First-principles data

formula, space group, system, functional, remark, result, expt.
ordered InSe0.5S0.5, C2/m, -, LDA, without LO-TO splitting, highest phonon wavenumber at q = 0 (without LO–TO splitting) 272 cm-1, -
MnZnS2, P3m1, -, PBEsol, not the ground state, total magnetic moment per atom 1.25 μB per atom, -
K4CdAs2, R-3m, "Sr substituting for K (10-fold site), 1 in 16", r2SCAN, -, substitutional energy -0.28 eV, -
hexagonal GaP(11-20), -, 9.6-Å-thick slab, PBEsol, -, ionization energy 5.47 eV, GaP (F-43m): ionisation energy 6.05 eV